Calculated properties

Task: estimate the result of a mean-field microkinetic model on r2SCAN+rVV10//rev-vdW-DF2 (worse than guessing on published processes) for Ni2Al3 grown by thermal ALD on Al-terminated Ni2Al3(10-11) with the pulse sequence (EtCp)2Ni → AlH(CH3)2 (doses: 10 Pa for 2 s then 100 Pa for 10 s, with 5 s purges) (remark: this model missed its lab check; the model has no sink for the precursor's carbon, so any that stays limits growth; the cycles deposit an excess of the co-reactant's metal, with solid Al4C3 favoured; the co-reactant alone keeps depositing its own metal).
Answer: net growth per cycle (GPC) of Al at 100 °C 8.5 atoms/nm², net growth per cycle (GPC) of Ni at 100 °C 0.00 atoms/nm², net growth per cycle (GPC) of Al at 200 °C 4800 atoms/nm² and net growth per cycle (GPC) of Ni at 200 °C 0.012 atoms/nm²